Computed values

With DFT (r2SCAN), we obtain for MnFe2O4 (#227) a magnetic moment of 1.59 μB/atom. Experimentally, it has a saturation moment per atom of 0.714 μB (spinel).
Calculations on MoZr2Se6 (#12) with DFT (r2SCAN) (remark: not the ground state) yield a magnetic moment of 0.23 μB/atom.